Calculated properties

- Y₃Ag₂Ga [P4/mmm]: DFT-LDA heat of formation -0.46 eV per atom
- PdAuZn [Cm], under biaxial strain of -2.25% in the (001) plane: r2SCAN meta-GGA mean atomic volume 15.0 A^3/atom
- HgCd₄STe₄ [R3m], under biaxial strain of +0.8% in the (0001) plane: MACE-MPA-0 (machine-learned potential) minimum optical phonon frequency ω_min at the Γ point (imaginary modes negative) 18.71 cm^-1
- Mg₄STe₃ [Amm2]: SevenNet-l3i5 (machine-learned potential) mean atomic volume 31.4 A^3/atom